MeSH adsorbed on amorphous SiO2 with 4.1 OH per nm², coverage 0.69 per nm², intact; RPBE-D3//r2SCAN+rVV10 (remark: the same calculation in r2SCAN+rVV10 missed its lab check; one small patch, and a learned potential made the glass; the surface is metastable, as it has a lower form); E_slab+ads − E_slab − E_ads,free -0.66 eV
amorphous InGaZnO4 cooled from the melt at 270 K/ps, O atom (bonded to 1 Ga and 3 Zn at 1.94 to 2.11 Å), defect-free, quenched sample 7; r2SCAN with semicore states (remark: such values missed their lab check; a learned potential made the glass); ¹⁷O QCC (C_Q) -2.41 MHz